Calculated properties

InAgTe2(100) surface in P-421m, 11.0 Å thin film by r²SCAN+D3(BJ) (remark: doubtful: it includes the strain energy of another functional's geometry) => surface energy 0.35 J/m2
CoNiAl2 in P4/mmm, (110) surface, 4.0 Å film by PBEsol => surface energy 2.17 J/m2
AgSe(110) surface in F-43m, 8.4 Å thin film by MACE-MPA-0 (machine-learned potential) => surface energy 0.17 J/m2
PtPdNi2Si2 in P3m1, (11-20) surface, 7.7 Å film by LDA => surface energy 1.85 J/m2
lautite (CuAsS) in Pnma, (100) surface, 11.3 Å thin film by r2SCAN => surface energy 0.46 J/m2
MgScGaO4(11-20) surface in R3m, 6.6 Å thin film by LDA (remark: doubtful: it includes the strain energy of another functional's geometry) => surface energy 1.40 J/m2
InGaSb2(11-20) surface in P3m1, 4.5 Å thin film by PBEsol => surface energy 0.38 J/m2
α-quartz germania(0001) surface in P3221, 9.6 Å thin film by PBEsol (remark: doubtful: it includes the strain energy of another functional's geometry) => surface energy 0.45 J/m2
MoPtNi(100) surface in Imm2, 6.7 Å thin film by RPBE (remark: doubtful: it includes the strain energy of another functional's geometry) => surface energy 2.26 J/m2
HgCd(11-20) surface in R-3m, 10.6 Å thin film by PBE => surface energy 0.28 J/m2
V2AlC MAX phase in P63/mmc, (10-10) surface, 7.5 Å film by PBEsol => surface energy 3.40 J/m2
TaWN2(11-20) surface in P3m1, 7.6 Å thin film by PET-OMat-S (machine-learned potential) => surface energy 1.08 J/m2
InGaAl2P4(010) surface in Cm, 4.0 Å thin film by PET-MAD-S 1.6 (machine-learned potential) => surface energy 0.71 J/m2
AlB2-type HfB2 in P6/mmm, (11-20) surface, 7.8 Å film by vdW-DF (remark: doubtful: it includes the strain energy of another functional's geometry) => surface energy 3.42 J/m2
Co2PtNiAl4(110) surface in P4/mmm, 4.0 Å thin film by PET-OMat-S (machine-learned potential) => surface energy 1.78 J/m2
MgTiAgTl(110) surface in F-43m, 9.6 Å thin film by r2SCAN => surface energy 0.91 J/m2
Ta2O5 in Cmmm, (010) surface, 19.5 Å film by LDA (remark: doubtful: it includes the strain energy of another functional's geometry) => surface energy 0.94 J/m2
In2GaAl2As5(11-20) surface in R3m, 8.3 Å thin film by PBEsol => surface energy 0.61 J/m2
MnFe in P4/mmm, (110) surface, 5.1 Å film by PBEsol (remark: doubtful) => surface energy 3.98 J/m2
In3PAsSb(100) surface in Imm2, 8.7 Å thin film by r2SCAN => surface energy 0.52 J/m2
Ir4Cd(10-11) surface in R-3m, 4.7 Å thin film by PET-OMAD-S (machine-learned potential) => surface energy 2.28 J/m2
WMo2Si6(001) surface in C222, 6.6 Å thin film by r2SCAN => surface energy 2.10 J/m2
AlN (aluminum nitride), (10-10) surface, 8.1 Å thin film by MACE-MPA-0+D3(BJ) (machine-learned potential) => surface energy 2.47 J/m2
Hf2TaC3 in Immm, (001) surface, 14.5 Å film by r2SCAN => surface energy 3.61 J/m2